{"formula": "N(CH₃)₂/CoAl(110) adsorption system (Al/Co-terminated, 14.3 Al/nm² preadsorbed)", "case": "lateral cell area: 0.91 nm²", "xc": "rev-vdW-DF2", "shortest bond from adsorbate N to surface Al [Å]": 2.01, "C-H bond length within the adsorbate [Å]": 1.10, "C-N bond length within the adsorbate [Å]": 1.48}
{"formula": "Zr(NEtMe)4 adsorbed on bare Al(111)", "case": "undissociated, 0.69 molecules/nm²", "xc": "vdW-DF2", "shortest bond from adsorbate N to surface Al [Å]": 2.01}